DFT results

DFT-PBE gives tetragonal Cs₂FI (space group P4/mbm, no. 127) a mean electron effective mass of 0.39 m_e.

DFT-r2SCAN predicts that monoclinic TiGe₂O₆ (space group C2, no. 5) has a mean electron effective mass of 1.65 m_e.

DFT-PBEsol gives tetragonal ordered In₀.₂₅Ga₀.₂₅Al₀.₅Sb (space group I4̄2m, no. 121) (remark: doubtful) a mean electron effective mass of 0.12 m_e.

DFT (LDA) gives orthorhombic ordered Ga₀.₂Al₀.₈P (space group Imm2, no. 44) (remark: doubtful) a mean electron effective mass of 0.32 m_e.

DFT-PBEsol gives cubic PbNi₄Hf₄Si₃ (space group P4̄3m, no. 215) a mean electron effective mass of 0.56 m_e.

DFT-PBE gives monoclinic Al₂GaScIn₂N₆ (space group Cm, no. 8) a mean electron effective mass of 0.21 m_e.

r2SCAN+rVV10 gives a two-dimensional crystal of monoclinic ordered SnS₀.₅Se₁.₅ (space group Pm, no. 6) (thickness 1 layer) (remark: doubtful) a mean electron effective mass of 0.33 m_e.

DFT-PBE predicts that trigonal ordered Mg₀.₂₅Cd₀.₂₅Zn₀.₅S (space group P3m1, no. 156) has a mean electron effective mass of 0.18 m_e.

DFT-PBEsol gives trigonal Zn₃Hg₂Cd₄Mg₃S₁₂ (space group P31m, no. 157) a mean electron effective mass of 0.15 m_e.

DFT (LDA) gives a two-dimensional crystal of monoclinic W₃S₄Se₂ (space group Cm, no. 8) (thickness 1 layer) (remark: doubtful) a mean electron effective mass of 0.63 m_e.

PW91 predicts that monoclinic ordered In₀.₂₅Ga₀.₂₅Al₀.₅P₀.₇₅As₀.₂₅ (space group Cm, no. 8) has a mean electron effective mass of 0.11 m_e.

DFT-PBEsol predicts that cubic ordered CaTe₀.₇₅Se₀.₂₅ (space group Pm3̄m, no. 221) has a mean electron effective mass of 0.34 m_e.